DFT results

Crystal; System; Theory; Remark; Result
substrate-free ZrO₂ film 6 cation layers thick, cut parallel to the (-111) plane of the monoclinic P21/c crystal; bare, doped with 2 Gd for Zr and 1 O vacancy per 44 Å² cell, dopants in the middle layers; r2SCAN+rVV10; not checked against measurements; "layer-resolved mean bond-vector change on doping, cation layer 1 from either surface, face-averaged 0.10 Å; layer-resolved mean bond-vector change on doping, cation layer 2 from either surface, face-averaged 0.14 Å; layer-resolved mean bond-vector change on doping, cation layer 3 from either surface, face-averaged 0.28 Å"
a free-standing (111) film of 6 cation layers cut from polar orthorhombic (Pca21) HfO2; polar axis c, with 1 × (OH⁻ added on the positive face and H⁺ added on the negative face), doped with 2 Y for Hf and 1 O vacancy per 45 Å² cell, dopants in the outermost cation layer at the polarization's negative face; r2SCAN+rVV10; "not checked against measurements; includes a lasting rearrangement of the host"; "mean bond-vector displacement upon doping in cation plane 1, counted from the positive polarization face 0.00 Å; mean bond-vector displacement upon doping in cation plane 2, counted from the positive polarization face 0.00 Å; mean bond-vector displacement upon doping in cation plane 3, counted from the positive polarization face 0.01 Å; mean bond-vector displacement upon doping in cation plane 4, counted from the positive polarization face 0.02 Å; mean bond-vector displacement upon doping in cation plane 5, counted from the positive polarization face 0.11 Å; mean bond-vector displacement upon doping in cation plane 6, counted from the positive polarization face 0.65 Å"
substrate-free Hf₀.₅Zr₀.₅O₂ film 6 cation layers thick, cut parallel to the (001) plane of the monoclinic P21/c crystal; Hf and Zr in alternate planes, 2×1 cell, bare, doped with 1 Ge for Hf per 53 Å² cell, dopants in the second cation layer at the face with the lower vacuum level before doping; r2SCAN+rVV10; not checked against measurements; "mean change on doping in the bond vectors of cation layer 1, counted from the face with the higher vacuum level before doping 0.01 Å; mean change on doping in the bond vectors of cation layer 2, counted from the face with the higher vacuum level before doping 0.01 Å; mean change on doping in the bond vectors of cation layer 3, counted from the face with the higher vacuum level before doping 0.03 Å; mean change on doping in the bond vectors of cation layer 4, counted from the face with the higher vacuum level before doping 0.08 Å; mean change on doping in the bond vectors of cation layer 5, counted from the face with the higher vacuum level before doping 0.20 Å; mean change on doping in the bond vectors of cation layer 6, counted from the face with the higher vacuum level before doping 0.15 Å"
substrate-free ZrO₂ film 6 cation layers thick, cut parallel to the (-111) plane of the monoclinic P21/c crystal; bare, doped with 1 Hf for Zr per 44 Å² cell, dopants in the middle layers; r2SCAN+rVV10; not checked against measurements; "layer-resolved mean bond-vector change on doping, cation layer 1 from either surface, face-averaged 0.00 Å; layer-resolved mean bond-vector change on doping, cation layer 2 from either surface, face-averaged 0.01 Å; layer-resolved mean bond-vector change on doping, cation layer 3 from either surface, face-averaged 0.01 Å"